Computed values

With r2SCAN+rVV10, we obtain for a free-standing (100) slab of polar orthorhombic (Pca21) Hf0.5Zr0.5O2 with 6 cation layers (P along c, Hf and Zr in alternate planes, 1×2 periodicity, bare slab, doping 2 Ga_Hf and 1 V_O per 51 Å², dopant sites in the second cation plane from the face with the lower vacuum level before doping) (remark: this method missed its lab check; the doped film is only metastable; the doped film is only metastable with the dopants in the middle) a segregation energy from the film's middle (negative if favorable) of -0.565 eV per Ga.